According to DFT (r²SCAN), SrBiCdFeO6 [Pc] has a r2SCAN mean-field band gap underlying one-shot GW of 0.64 eV.

At the DFT (r²SCAN) level, Ag2ReCl6 [P-31m] (start: r²SCAN) shows a r2SCAN mean-field band gap underlying one-shot GW of 1.46 eV.

According to derived from DFT (r²SCAN), Rb12GaGe4VS18 [Cm] (start: r²SCAN) has a r2SCAN mean-field band gap underlying one-shot GW of 1.68 eV.

At the derived from DFT (r²SCAN) level, RbLu(NO3)4 [P-421c] (start: r²SCAN) shows a r2SCAN mean-field band gap underlying one-shot GW of 4.30 eV.

At the derived from DFT (r²SCAN) level, ZnGe2(NH3)2(CH3)2SeS3 [P1] shows a r2SCAN mean-field band gap underlying one-shot GW of 2.94 eV.

At the DFT (r²SCAN) level, ferberite (iron tungstate) [P2/c] (start: r²SCAN) shows a r2SCAN mean-field band gap underlying one-shot GW of 0.53 eV.

At the derived from DFT (r²SCAN) level, Ba3In2F12 [P4/mbm] (start: r²SCAN) shows a r2SCAN mean-field band gap underlying one-shot GW of 5.66 eV.

At the derived from DFT (r²SCAN) level, CuGe12Si16P3 [P1] shows a r2SCAN mean-field band gap underlying one-shot GW of 0.25 eV.

At the derived from DFT (r²SCAN) level, AcS2 [P21/c] shows a r2SCAN mean-field band gap underlying one-shot GW of 1.33 eV.

According to DFT (r²SCAN), cobalt(III) oxide (Co2O3) [I-4m2] (start: r²SCAN) has a r2SCAN mean-field band gap underlying one-shot GW of 0.83 eV.

At the DFT (r²SCAN) level, La2NiRuO6 [P21/c] (start: r²SCAN) shows a r2SCAN mean-field band gap underlying one-shot GW of 0.22 eV.

At the derived from DFT (r²SCAN) level, Li4ZrO3(O2) [C2/m] (start: r²SCAN) shows a r2SCAN mean-field band gap underlying one-shot GW of 3.32 eV.

According to derived from DFT (r²SCAN), K3NaAg4(NO3)4F4 [Pm] (start: r²SCAN) has a r2SCAN mean-field band gap underlying one-shot GW of 1.91 eV.

At the derived from DFT (r²SCAN) level, TiGeF6 [P213] (start: r²SCAN) shows a r2SCAN mean-field band gap underlying one-shot GW of 3.84 eV.

At the derived from DFT (r²SCAN) level, BeCN2 [R-3m] shows a r2SCAN mean-field band gap underlying one-shot GW of 4.07 eV.

According to derived from DFT (r²SCAN), BaAu2SiS4 [I222] has a r2SCAN mean-field band gap underlying one-shot GW of 1.35 eV.

At the derived from DFT (r²SCAN) level, CsTaS4 [P21] shows a r2SCAN mean-field band gap underlying one-shot GW of 1.13 eV.